Computed values

| compound | space group | theory | volume [Å³ per atom] |
|---|---|---|---|
| Co$_{5}$SiP$_{2}$ | No. 129 | r2SCAN+rVV10 | 10.9 |
| Cu$_{2}$NiN$_{2}$F$_{4}$ | No. 10 | r2SCAN+rVV10 | 12.0 |
| Ba2Sc2Se5 | Cmcm | r2SCAN | 28.6 |
| BaNiTiO$_{4}$ | No. 2 | r2SCAN+U | 12.4 |
| Y2Cu3As4 | I4/mmm | r2SCAN+rVV10 | 17.7 |
| LaYb$_{2}$N$_{3}$ | No. 11 | r2SCAN | 15.3 |
| CrMn$_{4}$C$_{2}$ | No. 15 | r2SCAN | 10.4 |
| Fe$_{2}$PdSn | No. 156 | r2SCAN | 15.9 |
| MoSe | C2/m | r2SCAN+rVV10 | 20.0 |
| Ti$_{2}$RuSi | No. 63 | r2SCAN | 14.7 |
| Ta$_{4}$SnAs$_{5}$ | No. 8 | r2SCAN+rVV10 | 18.7 |
| KNaTiF$_{6}$ | No. 129 | r2SCAN | 15.8 |
| La$_{2}$Co$_{3}$Ru | No. 12 | r2SCAN | 17.6 |
| V$_{2}$W$_{2}$O$_{9}$ | No. 167 | r2SCAN | 10.7 |
| Lu$_{2}$CuFeO$_{5}$ | No. 187 | r2SCAN+U | 13.2 |
| ScCo$_{2}$H | No. 12 | r2SCAN | 11.0 |